Computed values

vdW-DF2 gives ordered NiGa0.5Al0.5 (No. 194) a computed energy band gap of 0.00 eV.
HSE06 gives damiaoite (In2Pt) (+3% shear strain between [110] and [001]) a computed energy band gap of 0.00 eV.
LDA predicts that the Hf-Au-In-Ga compound Hf4Au4In3Ga (No. 215) has a computed energy band gap of 0.43 eV.
HSE06 predicts that ZnLiNaGeSe4 (No. 7) has a computed energy band gap of 2.78 eV.
HSE06 gives cesium rubidium lutetium oxide (CsRbLu2O4) (No. 187) a computed energy band gap of 4.26 eV.
HSE06 gives titanite-type CaGe2O5 (No. 15) (-1% biaxial strain in the (001) plane) a computed energy band gap of 4.74 eV.
HSE06 gives HfVCN (No. 129) a computed energy band gap of 0.00 eV.
HSE06 predicts that CoTiGe2Si2 (No. 160) has a computed energy band gap of 0.00 eV.
HSE06 predicts that titanium ruthenium silicide (Ti2RuSi2) (No. 127) has a computed energy band gap of 0.00 eV.
HSE06 predicts that RhCu2Mg3 (P4/mmm) has a computed energy band gap of 0.00 eV.
HISS gives francium silver fluoride (FrAgF5) (No. 12) (+1% biaxial strain in the (010) plane) a computed energy band gap of 0.00 eV.
HSE06 gives PtS (P42/mmc) (+2.25% shear strain between [001] and [100]) a computed energy band gap of 1.63 eV. Measurements on unstrained PtS (P42/mmc) find an optical gap of 0.8 eV (300 K, direct).